r²SCAN+rVV10 predicts that the reaction Ge-S + HF → Ge-F + H-S of one molecule with one Ge-S bond in amorphous GeS2 (at one 2.35 Å bond picked for a low transition state, with the attacked Ge bonded to 2 S, and the leaving S to 2 Ge at an angle of 83° to the bond, at the transition state) (remark: a learned potential made the glass; the attacked bond doesn't fully break) has an attacked-Ge Bader charge of 1.03 e, a net atomic charge of the leaving S from Bader analysis of -0.74 e, a net atomic charge of the molecule's F from Bader analysis of -0.74 e and an atoms-in-molecules (AIM) net charge of the transferred hydrogen of 0.51 e.